| Crystal | Case | Functional | Remark | I 3d5/2 binding energy (referenced to the Fermi level, calibrated to one measured line) [eV] |
|---|---|---|---|---|
| TiN(111), with a full layer of NH in the places of the next N | I atom (bonded to Hf; accepting an H bond from N; one of 4 alike) of intact adsorbed HfI4, coverage 1.08 per nm² | RPBE ΔSCF on r²SCAN+rVV10 geometries | its lab check passed, but had no case like this; an idealized termination | 618.65 |